At the r2SCAN+rVV10 level, a C atom (bonded to 3 H and N; one of 8 alike) of intact adsorbed Ta(NMe2)5 on clean C54-TiSi₂(001) slab (surface concentration Γ = 0.64 nm⁻²) (remark: the thin slab distorts; the surface is metastable, as it has a lower form; at best metastable, as a reacted form is lower) shows a shortest C–H bond of 1.09 Å, a largest bonded C–H distance of 1.12 Å, an interatomic distance between bonded C and N atoms of 1.44 Å and a z coordinate relative to the highest non-hydrogen atom of the slab without adsorbate of 3.2 Å.

At the r2SCAN+rVV10 level, a C atom (bonded to 3 H and C) of intact adsorbed C2H5 on clean Cu(111) surface (surface concentration Γ = 1.14 nm⁻²) shows a shortest C–H bond of 1.09 Å, a largest bonded C–H distance of 1.10 Å, a d(C–C) of 1.54 Å and a z coordinate relative to the highest non-hydrogen atom of the slab without adsorbate of 2.7 Å.

According to r2SCAN+rVV10, a C atom (in C8H24N4Ta; bonded to 3 H and N; C-N 1.46 Å; one of 2 alike) of reacted Ta(NMe2)5 (split into C8H24N4Ta (on Al and N) and C2H6N (on Al)) on bare AlN(10-10) (coverage 0.59 per nm²) (remark: other products may be lower) has a shortest C–H bond of 1.09 Å, a largest bonded C–H distance of 1.10 Å and a z coordinate relative to the highest non-hydrogen atom of the slab without adsorbate of 4.9 Å.

At the r2SCAN+rVV10 level, a C atom (bonded to 3 H and Al; one of 3 alike) of intact adsorbed AlMe3 on a-Si₃N₄ with 4.3 F/nm² and 4.3 NH/nm² (surface concentration Γ = 0.86 nm⁻²) (remark: one small patch, and a learned potential made the glass; the surface is metastable, as it has a lower form) shows a shortest C–H bond of 1.09 Å, a largest bonded C–H distance of 1.10 Å, an interatomic distance between bonded C and Al atoms of 1.98 Å and a z coordinate relative to the highest non-hydrogen atom of the slab without adsorbate of 1.5 Å.

At the r2SCAN+rVV10 level, a C atom (in C6H18N3Zr; bonded to 3 H and N; one of 6 alike) of the adsorbed product of the step O-H* + Zr(NMe2)4 → O-Zr(NMe2)3* + HNMe2 on hydroxylated monoclinic HfO₂(1̄11) slab carrying 2.3 terminal OH groups, 2.3 bridging OH groups and 2.3 H₂O molecules per square nanometer of surface (surface concentration Γ = 0.76 nm⁻²) (remark: the product may have lower forms) shows a shortest C–H bond of 1.09 Å, a largest bonded C–H distance of 1.10 Å, an interatomic distance between bonded C and N atoms of 1.45 Å and a z coordinate relative to the highest non-hydrogen atom of the slab without adsorbate of 2.7 Å.

At the r2SCAN+rVV10 level, a C atom (bonded to 3 H and C; one of 3 alike) of intact adsorbed AlEt3 on Si(100)-2×1 surface saturated with H–Si–Si–NH₂ dimers, all oriented the same way within a row (surface concentration Γ = 0.85 nm⁻²) shows a shortest C–H bond of 1.09 Å, a largest bonded C–H distance of 1.10 Å, a d(C–C) of 1.54 Å and a z coordinate relative to the highest non-hydrogen atom of the slab without adsorbate of 2.6 Å.

At the r2SCAN+rVV10 level, a C atom (in C6H18HfN3; bonded to 3 H and N; one of 6 alike) of the adsorbed product of the step O-H* + Hf(NMe2)4 → O-Hf(NMe2)3* + HNMe2 on hydroxylated wurtzite ZnO(101̄0), with 3.0 terminal OH, 3.0 bridging OH and 3.0 H₂O per nm² of surface (surface concentration Γ = 0.75 nm⁻²) (remark: the product may have lower forms) shows a shortest C–H bond of 1.09 Å, a largest bonded C–H distance of 1.10 Å, an interatomic distance between bonded C and N atoms of 1.45 Å and a z coordinate relative to the highest non-hydrogen atom of the slab without adsorbate of 2.2 Å.

According to r2SCAN+rVV10, a C atom (bonded to 2 H, N and C; C-N 1.47 Å, C-C 1.52 Å; one of 5 alike) of intact adsorbed Hf(NEt2)4 on clean Mo(110) surface (surface concentration Γ = 0.65 nm⁻²) has a shortest C–H bond of 1.10 Å, a largest bonded C–H distance of 1.13 Å and a z coordinate relative to the highest non-hydrogen atom of the slab without adsorbate of 2.7 Å.

At the r2SCAN+rVV10 level, a C atom (bonded to 2 H, C and Si) of intact adsorbed (3-aminopropyl)triethoxysilane on Ru(0001), with a full layer of H in fcc hollows (coverage 0.63 per nm²) (remark: at best metastable, as a reacted form is lower) shows a shortest C–H bond of 1.09 Å, a largest bonded C–H distance of 1.10 Å, a d(C–C) of 1.55 Å, an interatomic distance between bonded C and Si atoms of 1.86 Å and a z coordinate relative to the highest non-hydrogen atom of the slab without adsorbate of 4.6 Å.

According to r2SCAN+rVV10, a C atom (in C2H6Ga; bonded to 3 H and Ga; C-Ga 1.97 Å) of reacted GaMe3 (split into C2H6Ga (on O) and CH3 (on Ga)) on bare (010) β-Ga₂O₃ (surface concentration Γ = 0.73 nm⁻²) (remark: the surface is metastable, as it has a lower form; other products may be lower) has a shortest C–H bond of 1.09 Å, a largest bonded C–H distance of 1.10 Å and a z coordinate relative to the highest non-hydrogen atom of the slab without adsorbate of 1.9 Å.

According to r2SCAN+rVV10, a C atom (in C4H10N; bonded to 2 H, N and C; one of 2 alike) of the adsorbed product of the step Ta(NtBu)(NEt2)3 → Ta(NtBu)(NEt2)2* + NEt2* on clean TiN(100) surface (surface concentration Γ = 0.86 nm⁻²) (remark: the product may have lower forms) has a shortest C–H bond of 1.09 Å, a largest bonded C–H distance of 1.10 Å, an interatomic distance between bonded C and N atoms of 1.45 Å, a d(C–C) of 1.53 Å and a z coordinate relative to the highest non-hydrogen atom of the slab without adsorbate of 2.9 Å.

According to r2SCAN+rVV10, a C atom (in C9H17HfN2; bonded to 3 H and N; C-N 1.45 Å; one of 3 alike) of reacted HfCp(NMe2)3 (split into C9H17HfN2 (on O) and C2H6N (on Sn)) on bare r-SnO₂(110) (rutile phase) (surface concentration Γ = 0.78 nm⁻²) (remark: other products may be lower) has a shortest C–H bond of 1.08 Å, a largest bonded C–H distance of 1.10 Å and a z coordinate relative to the highest non-hydrogen atom of the slab without adsorbate of 4.5 Å.

According to r2SCAN+rVV10, a C atom (bonded to 3 H and C; 3.4 Å above the adsorbate-free surface's top heavy atom) of intact adsorbed AlEt3 on clean Co(0001) surface (surface concentration Γ = 1.19 nm⁻²) (remark: partly dissociated, with a bond stretched by over 18%; at best metastable, as a reacted form is lower) has a shortest C–H bond of 1.09 Å, a largest bonded C–H distance of 1.10 Å and a d(C–C) of 1.53 Å.

According to r2SCAN+rVV10, a C atom (bonded to 3 H and N; C-N 1.45 Å; one of 7 alike) of intact adsorbed Zr(NMe2)4 on bare m-ZrO₂(1̄11) surface (surface concentration Γ = 0.75 nm⁻²) (remark: at best metastable, as a reacted form is lower) has a shortest C–H bond of 1.09 Å, a largest bonded C–H distance of 1.10 Å and a z coordinate relative to the highest non-hydrogen atom of the slab without adsorbate of 4.1 Å.

At the r2SCAN+rVV10 level, a C atom (in a molecule with no bond to the surface; bonded to 2 H, N and C) of intact adsorbed HNEtMe on a-SiO₂ functionalized with OH at 4.1 groups/nm² (surface concentration Γ = 0.69 nm⁻²) (remark: one small patch, and a learned potential made the glass; the surface is metastable, as it has a lower form; at best metastable, as a reacted form is lower) shows a shortest C–H bond of 1.09 Å, a largest bonded C–H distance of 1.10 Å, an interatomic distance between bonded C and N atoms of 1.47 Å, a d(C–C) of 1.51 Å and a z coordinate relative to the highest non-hydrogen atom of the slab without adsorbate of -0.5 Å.

According to r2SCAN+rVV10, a C atom (bonded to 3 H and N; one of 6 alike) of intact adsorbed ZrCp(NMe2)3 on bare Pnma-NiSi(010) (shortest cell edge along b) (surface concentration Γ = 0.44 nm⁻²) (remark: the thin slab distorts; the surface is metastable, as it has a lower form; partly dissociated, with a bond stretched by over 18%) has a shortest C–H bond of 1.09 Å, a largest bonded C–H distance of 1.10 Å, an interatomic distance between bonded C and N atoms of 1.46 Å and a z coordinate relative to the highest non-hydrogen atom of the slab without adsorbate of 5.1 Å.

According to r2SCAN+rVV10, a C atom (bonded to 3 H and C) of intact adsorbed EtOH on bare Cu2O(111) (coverage 0.81 per nm²) (remark: another termination may be more stable; the surface is metastable, as it has a lower form; includes a rearrangement of the slab) has a shortest C–H bond of 1.09 Å, a largest bonded C–H distance of 1.10 Å, a d(C–C) of 1.50 Å and a z coordinate relative to the highest non-hydrogen atom of the slab without adsorbate of 2.3 Å.